Computed values

Formula  Space group  Case  Functional  Result
AlHS  Pnnm  -  r²SCAN+D4  exfoliation energy 13.0 meV/Å²; exfoliation energy excluding the vdW contribution 4.1 meV/Å²
monoclinic Tl2HgCl8  No. 12  orbitals: Cl Hg Tl  r²SCAN+rVV10  exfoliation energy 11.3 meV/Å²; monolayer VBM Cl(s) fraction 0.00 %; Cl p contribution to the monolayer valence band maximum 86 %; monolayer VBM Hg(s) fraction 0.00 %; Hg d-orbital contribution to the VBM of an isolated layer 13 %; monolayer VBM Tl(s) fraction 0.00 %
6R-tantalum disulfide  -  -  r²SCAN+rVV10  exfoliation energy 24.5 meV/Å²; exfoliation energy excluding the vdW contribution 5.61 meV/Å²
tetragonal CrO(PO4)  No. 85  -  r²SCAN+rVV10  exfoliation energy 24.75 meV/Å²
4Hb-tantalum diselenide  -  -  optB88-vdW  exfoliation energy 28.48 meV/Å²
3R-NbSe2  R3m  -  r²SCAN+rVV10  exfoliation energy 22.3 meV/Å²; exfoliation energy excluding the vdW contribution 4.75 meV/Å²
Sb2OS2  P4/nmm  -  r²SCAN+D4  exfoliation energy 27.8 meV/Å²; exfoliation energy excluding the vdW contribution 13.03 meV/Å²
trigonal Mn2Ga2S5  No. 164  -  r²SCAN+rVV10  exfoliation energy 17.0 meV/Å²; exfoliation energy excluding the vdW contribution 2.97 meV/Å²
monoclinic zinc metaarsenite  No. 14  -  r²SCAN+rVV10  exfoliation energy 22.6 meV/Å²
PrRhI  P-3m1  -  r²SCAN+rVV10  exfoliation energy 14.41 meV/Å²
Er2AsCl2  P-3m1  -  r²SCAN+D4  exfoliation energy 10.13 meV/Å²
rhombohedral Ge3Te4  No. 166  -  r²SCAN+D4  exfoliation energy 18.71 meV/Å²